crystal; space group; system; method; remark; result; measured
willemite-II Si3N4; -; neutral V_Si, 28-atom host supercell, N-rich regime; LDA; doubtful: it includes the strain energy of another functional's geometry; ΔEf 8.1 eV; -
KCuS2; Cmcm, orthorhombic; -; PBEsol; -; E_form -0.6 eV/atom; -
Be2Br3Cl; Cm; -; PBE+D3(BJ); -; total (electronic + ionic) dielectric constant 4; -
HfTeS2; P21/m, monoclinic; free-standing 2D crystal, 1 monolayer; RPBE; doubtful; density of electronic states g(E) within roughly 0.2 eV on either side of the Fermi level 0.127 states/eV per atom; -
Ta2Br5Cl3; Cm, monoclinic; neutral Li_i, supercell size: 30 atoms, reference: pure elements; PBE+rVV10L; doubtful: it includes the strain energy of another functional's geometry; ΔEf -1.8 eV; -
HfZrCrN3; P3m1, trigonal; neutral Cr_Zr, supercell size: 36 atoms, reference: pure elements; r2SCAN; doubtful: it includes the strain energy of another functional's geometry; ΔEf 2.5 eV; -
Ta2WPtGe4; Pm, monoclinic; -; PBE; -; density of electronic states g(E) within roughly 0.4 eV on either side of the Fermi level 0.635 states/eV per atom; -
FeSi-type OsSi; P213; neutral Si-on-Os antisite, 32-atom cell, Os-rich; PBE; -; ΔEf 3.0 eV; -
Cd2ZnS2Se; Imm2, orthorhombic; (100) surface, 8.1 Å thick film; PBEsol; -; E_vac − E_CBM 4.2 eV; -
NbS; P-6m2; (11-20) surface, 6.5 Å film; PBEsol; -; surface energy σ 1.5 J m-2; -
Pt; Fm-3m; (001) surface, 11.7 Å film; LDA; -; E_vac − EF 6.0 eV; Pt (fcc, Fm-3m): work function = 5.32 eV
ZrGeO4; I41/a, tetragonal; (001) surface, 7.9 Å thick film; PBE; -; E_vac − E_VBM 7.3 eV; -
Y6ScGaN8; C2/m; -; r2SCAN; -; "unit-cell parameter a 22.03 angstrom; b-axis lattice constant 3.369 angstrom; c lattice constant 5.906 angstrom"; -
Ge2Si; P3m1; -; PBEsol; -; "unit-cell parameter a 3.942 angstrom; c lattice constant 19.53 angstrom"; -
ZrS2; P21/c, monoclinic; -; HSE06@PBE; -; calculated lowest direct bandgap 1.935 eV; -
W2MoSi6; C222, orthorhombic; neutral V_Si (next to 3 Mo, 5 Si and 2 W), 36 atoms per supercell; PBE; -; "calculated HOMO-LUMO gap 0.000 eV; calculated maximum bandgap in the neighbourhood of the Fermi energy 0.240 eV"; -
InCu2Sb; P-6m2, hexagonal; -; AM05; -; calculated VBM–CBM gap 0.0 eV; -
PtCuAsS2; Cmc21; Ni substituting for Pt, 1 in 6; revPBE; -; density of electronic states g(E) within roughly 0.4 eV on either side of the Fermi level 0.285 states/eV per atom; -
B2 AuZn; Pm-3m, cubic; neutral Zn_Au, 32-atom host supercell, Zn-rich regime; PBEsol; -; ΔEf 0.0 eV; -
Ti5C2N3; C2/m; -; optB88-vdW; -; density of electronic states g(E) within roughly 0.2 eV on either side of the Fermi level 0.344 states/eV per atom; -
Pt3CuAl8; Cmmm, orthorhombic; Pb_Al (next to 4 Pt), 1 out of 16; PBEsol; -; density of electronic states g(E) within roughly 0.4 eV on either side of the Fermi level 0.367 states/eV per atom; -
Fe9CoPt2; P2/m, monoclinic; Mn_Fe (site 4 of 6), 11.1% Mn-doped; PBEsol; -; "unit-cell parameter a 5.022 angstrom; b-axis lattice constant 4.077 angstrom; c lattice constant 7.105 angstrom; ⟨d⟩ from the doped site to its 14 NNs 2.704 angstrom; relative change in mean atomic volume 0.531 %"; -
wurtzite MgTe; P63mc, hexagonal; (10-10) surface, 16.0 Å thick film; HSE06@PBE; -; E_vac − E_CBM 3.1 eV; -
SnGe5; C2/m, monoclinic; (100) surface, H-passivated thin film, t = 12.5 Å; PBE; -; γ (relative to bulk and molecular H2) 0.381 J m-2; -